Q: What does HSE06 give for monoclinic ordered Cs1.5Rb0.5AuP in Pm, no. 6?
A: The calculated energy gap is 1.35 eV.

Q: What does evGW0@r²SCAN give for rhombohedral F6PbPd in R-3, no. 148 (-1% biaxial strain parallel to (0001))?
A: The calculated energy gap is 5.01 eV.

Task: estimate the HSE06 result for tetragonal Cs2SiTe4Zn in I-42m, no. 121.
Answer: calculated energy gap 2.07 eV

Q: What does evGW@r²SCAN give for trigonal ordered HgBeS0.5Se1.5 in P3m1, no. 156?
A: The calculated energy gap is 0.87 eV.

Q: What does r²SCAN+D4 give for rhombohedral Mg2O6SrTe in R-3, no. 148 (under 7.5 GPa)?
A: The calculated energy gap is 4.32 eV.

Task: estimate the PBEsol result for rhombohedral scandium aluminate in R-3, no. 148.
Answer: calculated energy gap 4.50 eV

Task: estimate the r²SCAN result for orthorhombic AlLuO8Ta2 in Cmmm, no. 65.
Answer: calculated energy gap 2.96 eV

Q: What does HLE17 give for tetragonal Cd4PbSe5 in I-4, no. 82?
A: The calculated energy gap is 1.95 eV.